{"formula": "Ni2InBi", "sg": "P-6m2", "case": "neutral In-on-Bi antisite defect (site 1 of 2), 36-atom cell, from the pure elements", "xc": "optB86b-vdW", "remark": "doubtful: it includes the strain energy of another functional's geometry", "formation energy [eV]": -0.40}
{"formula": "K2AgVS4", "sg": "C2/c", "case": "neutral K-on-Ag antisite, 32-atom cell, from the pure elements", "xc": "DFT (LDA)", "remark": "doubtful: it includes the strain energy of another functional's geometry", "formation energy [eV]": -1.48}
{"formula": "CaLaPt2Ni6B2", "sg": "P6/mmm", "case": "neutral Ni-on-B antisite defect, 36-atom cell, from the pure elements", "xc": "PET-OMat-S (machine-learned potential)", "formation energy [eV]": 2.78}
{"formula": "Ag3Zn4Al4", "sg": "P-1", "case": "neutral Ag vacancy (next to 2 Ag, 5 Al and 5 Zn), 33-atom cell, from the pure elements", "xc": "optB88-vdW", "remark": "doubtful: it includes the strain energy of another functional's geometry", "formation energy [eV]": 0.11}
{"formula": "Sr2Au2Al", "sg": "C2/m", "case": "neutral Al-on-Au antisite defect (9-fold site), 30-atom cell, from the pure elements", "xc": "mBEEF", "remark": "doubtful: it includes the strain energy of another functional's geometry", "formation energy [eV]": 1.29}
{"formula": "Ti2IrPtCu2Al2", "sg": "P-4m2", "case": "neutral missing Pt atom, 32-atom cell, from the pure elements", "xc": "DFT (LDA)", "remark": "doubtful: it includes the strain energy of another functional's geometry", "formation energy [eV]": 3.61}
{"formula": "HfZr2Zn3", "sg": "P4/mmm", "case": "neutral Zr-on-Hf antisite defect, 24-atom cell, from the pure elements", "xc": "SevenNet-l3i5 (machine-learned potential)", "remark": "doubtful: it relaxed to a cell whose proportions differ from the given one's by over 8%", "formation energy [eV]": -0.15}
{"formula": "Hg2TeBr3", "sg": "P21/c", "case": "neutral Li interstitial, 24-atom cell, from the pure elements", "xc": "TM", "remark": "doubtful: it includes the strain energy of another functional's geometry", "formation energy [eV]": -1.49}
{"formula": "LaYSeS", "sg": "R3m", "case": "neutral missing Y atom, 28-atom cell, from the pure elements", "xc": "PET-OMat-S (machine-learned potential)", "formation energy [eV]": 1.70}
{"formula": "Cu3Ge", "sg": "P6_3/mmc", "case": "neutral Cu-on-Ge antisite defect, 24-atom cell, Cu-rich", "xc": "DFT (LDA)", "remark": "doubtful: it includes the strain energy of another functional's geometry", "formation energy [eV]": 0.17}
{"formula": "Ga5As3Sb2", "sg": "I-4m2", "case": "neutral Ga-on-As antisite defect (site 1 of 2), 30-atom cell, from the pure elements", "xc": "DFT-HSE06", "remark": "doubtful: it includes the strain energy of another functional's geometry", "formation energy [eV]": 2.42}
{"formula": "TaSi2C3", "sg": "Cm", "case": "neutral C-on-Si antisite defect (site 4 of 4), 36-atom cell, from the pure elements", "xc": "DFT-HSE06", "remark": "doubtful: it includes the strain energy of another functional's geometry", "formation energy [eV]": 3.48}
{"formula": "ScPt2Zn3", "sg": "P6/mmm", "case": "neutral missing Sc atom, 36-atom cell, from the pure elements", "xc": "DFT-r2SCAN", "formation energy [eV]": 4.10}
{"formula": "YSc2InN4", "sg": "P2/m", "case": "neutral missing N atom (next to 2 In, 3 Sc and 1 Y), 32-atom cell, from the pure elements", "xc": "DFT-HSE06", "remark": "doubtful: it includes the strain energy of another functional's geometry", "formation energy [eV]": 2.93}
{"formula": "LiLaC2O6", "sg": "C2/c", "case": "neutral native O interstitial, 40-atom cell, from the pure elements", "xc": "DFT-r2SCAN", "formation energy [eV]": 1.74}
{"formula": "Si7GeSn6", "sg": "Imm2", "case": "neutral Sn-on-Si antisite defect (site 5 of 7), 28-atom cell, from the pure elements", "xc": "optB88-vdW", "remark": "doubtful: it includes the strain energy of another functional's geometry", "formation energy [eV]": 0.31}
{"formula": "SnSi4C2Ge3", "sg": "Cm", "case": "neutral Ge-on-C antisite defect, 30-atom cell, from the pure elements", "xc": "DFT-r2SCAN", "formation energy [eV]": -0.42}
{"formula": "InGaBAs3", "sg": "P1", "case": "neutral In-on-Ga antisite (site 1 of 2), 24-atom cell, from the pure elements", "xc": "AM05", "remark": "doubtful: it includes the strain energy of another functional's geometry", "formation energy [eV]": 0.28}
{"formula": "La2Ir3Ga", "sg": "R-3m", "case": "neutral missing La atom, 24-atom cell, from the pure elements", "xc": "vdW-DF3-opt1", "remark": "doubtful: it includes the strain energy of another functional's geometry", "formation energy [eV]": 2.57}
{"formula": "ZrTa2", "sg": "Fd-3m", "case": "neutral Ta vacancy, 24-atom cell, Ta-rich", "xc": "N12", "remark": "doubtful: it includes the strain energy of another functional's geometry", "formation energy [eV]": 2.08}
{"formula": "CdHg4Se3Te2", "sg": "Cm", "case": "neutral missing Hg atom (site 1 of 4), 30-atom cell, from the pure elements", "xc": "BLYP", "remark": "doubtful", "formation energy [eV]": 2.14}
{"formula": "Rb2Sn2O3", "sg": "R-3m", "case": "neutral missing Rb atom (site 2 of 2), 28-atom cell, from the pure elements", "xc": "SevenNet-l3i5 (machine-learned potential)", "formation energy [eV]": 1.70}
{"formula": "Mo6AgSe8", "sg": "R-3", "case": "neutral Se vacancy (next to 4 Mo), 30-atom cell, from the pure elements", "xc": "DFT-HSE06", "remark": "doubtful: it includes the strain energy of another functional's geometry", "formation energy [eV]": 2.21}
{"formula": "TiSn3NbS10", "sg": "P3m1", "case": "neutral missing S atom (site 8 of 10), 45-atom cell, from the pure elements", "xc": "rVV10", "formation energy [eV]": 1.87}